DFT results

Compound	Symmetry	Case	Theory	Result
Pb4SSe3	Cmmm, #65	-	RS-DDH	computed largest eigenvalue gap in the neighborhood of the Fermi level 0.577 eV; computed energy separation between the highest filled and lowest empty states 0.577 eV
BiYSe	P4/nmm, #129	-	MACE-MPA-0 (machine-learned potential)	bulk modulus 64 GPa
InPtRhSc(100) slab	I-4m2, #119	8.5 Å thin film	GGA-PBEsol	computed bandgap energy 0.00 eV
Al3Ag7(110) slab	Pmm2, #25	9.4 Å thin film	r²SCAN	work function Φ 4.48 eV
Ta3Ge2(100) slab	P4/mbm, #127	10.2 Å thin film	r²SCAN	DOS within ~0.2 eV of EF 0.467 states/eV per atom
CuNi4Zr	F-43m, #216	-	DFT-LDA	DOS within ~0.4 eV of EF 0.718 states/eV per atom
Bi2Sb4S2Te7	P3m1, #156	neutral Sb on the S site (6-fold site), 45-atom supercell, elemental reference states	MACE-MPA-0+D3(BJ) (machine-learned potential)	E_f 1.27 eV
Nb5Ti5Si6	Cm, #8	neutral Si vacancy (site 2 of 4), 48 atoms per supercell	DFT-LDA	DOS within ~0.4 eV of EF 0.785 states/eV per atom